We ran r2SCAN with semicore states on an In atom (bonded to 6 O at 2.10 to 2.29 Å) in amorphous InGaZnO4 (cooled at 3 K/ps) (defect-free, quenched sample 8) (remark: such values missed their lab check, which had only other elements; a learned potential made the glass) and found that its ¹¹⁵In NQCC (C_Q) is -281 MHz.